First-principles data

Q: What does r2SCAN meta-GGA give for a (02-21)-oriented Sn2AgNi surface (P-3m1, trigonal) (treated as non-magnetic)?
A: The vacuum work function is 4.35 eV.

Task: estimate the r²SCAN+rVV10 result for a (110)-oriented half-Heusler NiTiSb surface.
Answer: vacuum work function 4.41 eV